Computed values

Calculations on an O atom (bonded to 1 Ga and 2 Zn; 1.73 Å from the defect) at interstitial H (charge -1; as a hydroxyl; nearest metals Zn at 2.3 Å, Zn at 2.3 Å, Ga at 2.4 Å, Zn at 2.4 Å and Zn at 2.6 Å) in amorphous GaZnO_x (Ga/Zn = 1/5) with HSE06 on r²SCAN geometries (remark: such values missed their lab check; a learned potential made the glass; it may ionize in a larger cell; metals trap two of the electrons, and in HSE06 such forms are almost never as stable as charge +1) yield a NQCC C_Q for ¹⁷O of 4.29 MHz.

Calculations on the gas-phase protolysis TaH3Cp2 + HI → TaH3CpI + CpH with ωB97M-V//ωB97X-D3(BJ) (remark: this method missed its lab check on transition metals' reaction enthalpies) yield a H(products) − H(reactants) at 298 K of 82.1 kJ mol⁻¹, a Gibbs free energy change for the reaction at 100 °C and 1 bar of 62.0 kJ mol⁻¹, a Gibbs free energy change for the reaction at 200 °C and 1 bar of 56.9 kJ mol⁻¹, a Gibbs free energy change for the reaction at 300 °C and 1 bar of 52.0 kJ mol⁻¹ and a Gibbs free energy change for the reaction at 400 °C and 1 bar of 47.2 kJ mol⁻¹.

Calculations on adsorbed H₂ reacting with adsorbed Cl to give adsorbed HCl and adsorbed H on Si-terminated HfSi(210) (axes b < c < a) with rev-vdW-DF2 (remark: freeing the products takes more than this barrier; a reactant or product has no intact minimum) yield a H–H distance at the transition state (breaking bond) of 1.56 angstrom, a H-Cl bond length in the transition state (forming bond) of 1.34 angstrom, an abs(ν_imag) at the TS, rigid slab of 206 1/cm, a total net Bader charge of the adsorbed species in the TS geometry of -0.58 e and a zero-point energy correction to the forward activation energy of -0.06 eV.

With r²SCAN on HSE06 geometries, we obtain for C on O's site next to Y on Hf's site in HfZrO4 (space group Pc) (polar orthorhombic phase, Hf and Zr in alternate (001) planes, charge 0, spin 1/2, on the O site with 2 Hf and 2 Zr at a mean 2.19 Å, about C1 symmetry, nucleus: O with 2 Zr at 2.10 to 2.17 Å, 1 Hf at 2.18 Å and 1 Y at 2.23 Å, 2.89 Å from the atom with the most spin) (remark: this charge is never the stable one) a ¹⁷O quadrupolar coupling constant CQ of -1.45 MHz and a net unpaired spin inside the atomic Voronoi polyhedron of 0.015 electrons.

Calculations on a Si atom (bonded to 4 Si at 2.33 to 2.37 Å; 3.3 Å from the defect's centre; 7.0 Å into the Si from the interface) at interstitial H (charge +1; 9.0 Å into the Si from the interface) in a stack of SiO₂ on (111) silicon with r²SCAN ΔSCF on HSE06 geometries (remark: atoms' shifts narrowly missed their lab check; one small model of the interface; the frozen core made Si's shifts 12% too large in test molecules) yield a Si 2p core-level shift relative to the mean binding energy inside defect-free Si of 0.47 eV.

With BEEF-vdW on rescaled rev-vdW-DF2 geometries, we obtain for subsurface C_i at the N-terminated ε-TaN(10-11) surface (1.2 C atoms/nm², most stable site 2.15 to 4.3 Å deep) (remark: the same calculation in rev-vdW-DF2 missed its lab check on pure metals; metastable, as a structure with a displaced host atom lies lower) an E_abs (C reference: CH₄(g) − 2 H₂(g), exothermic if < 0) of 5.26 eV and an energy difference ΔE with respect to C at the surface adsorption site of 3.45 eV.

With LAK on r²SCAN geometries, we obtain for an In atom (bonded to 5 O at 2.09 to 2.22 Å) in amorphous In-Ga-Zn oxide (In:Ga:Zn = 2:1:3) (defect-free, quenched sample 6) (remark: such values missed their lab check, which had only other elements; a learned potential made the glass; the sign means little, as η is near 1) a ¹¹⁵In NMR quadrupolar coupling parameter C_Q of 221 MHz.

Calculations on a substitutional palladium impurity at the titanium site (PdTi) in rutile TiO₂ (charge +2, spin 1, about Cs symmetry, nucleus: O with 1 Pd at 1.95 Å and 2 Ti at 1.95 to 1.97 Å, 2.97 Å from the atom with the most spin, mean of 2 alike) with HSE (remark: a lower, rearranged state exists) yield a ¹⁷O hyperfine coupling (Axx + Ayy + Azz)/3 of 1.43 MHz, a uniaxial hyperfine constant b of the oxygen-17 nucleus (A∥ = a + 2b) of 2.27 MHz, a ¹⁷O quadrupolar coupling constant CQ of -7.74 MHz, an EFG asymmetry parameter η of 0.43, a net unpaired spin inside the atomic Voronoi polyhedron of -0.005 electrons and an atomic p spin population ρp (PAW sphere) of -0.005 electrons.

Calculations on an O atom (bonded to 3 Ga at 1.88 to 1.97 Å) in amorphous GaZnO_x (Ga/Zn = 1/1) (defect-free, quenched sample 5) with LAK on r²SCAN geometries (remark: such values missed their lab check; a learned potential made the glass) yield a NQCC C_Q for ¹⁷O of 5.58 MHz.

Calculations on Cd on Al's site at the threading edge (a-type) dislocation in AlN (aluminum nitride) (space group P6₃mc) (Burgers vector 1/3⟨11-20⟩, line along [0001], glide plane (1-100), core structure: 4 ring, one defect per 10.0 Å of line) with HSE06 on r²SCAN geometries (remark: the same calculation in r2SCAN missed its lab check in Si; the clean core has a lower form, which was corrected for) yield a defect–dislocation interaction energy, attraction counted as positive, Fermi energy 0.5 eV above the valence band edge of 2.66 eV and a defect–dislocation interaction energy, attraction counted as positive, Fermi energy 3.72 eV above the valence band edge of 2.21 eV.

Calculations on a recoiling S atom in MoS₂ (molybdenum sulfide) (2H polytype, bonded to 3 Mo, 150-atom cell at 0 K, at r2SCAN+rVV10's lattice, kicked about 3° off [10-10], 65° from pointing at a bonded neighbour, on a line that passes 1.4 Å from the Mo atom 3.7 Å ahead, one trajectory after a recoil of 15.7 eV) with r²SCAN molecular dynamics yield a potential energy relative to the perfect crystal at 3.48 fs of 0.61 eV, a potential energy relative to the perfect crystal at 5.86 fs of 1.54 eV, a potential energy relative to the perfect crystal at 8.33 fs of 2.73 eV, a potential energy relative to the perfect crystal at 12.26 fs of 4.73 eV, a potential energy relative to the perfect crystal at 18.13 fs of 7.18 eV and a potential energy relative to the perfect crystal at 26.92 fs of 9.24 eV.

With harmonic transition-state theory on RPBE//rev-vdW-DF2, we obtain for dissociation of adsorbed Si₃H₈ into adsorbed SiH₃SiHSiH₃ and adsorbed H on Ni-terminated δ-Ni₂Si(100), axes ordered b < a < c, at a CO precoverage of 5.7 nm⁻² (1.05 nm² cell) a decadic logarithm of the reactive sticking coefficient at 300 °C in the absence of blocking by the layer of -9.5.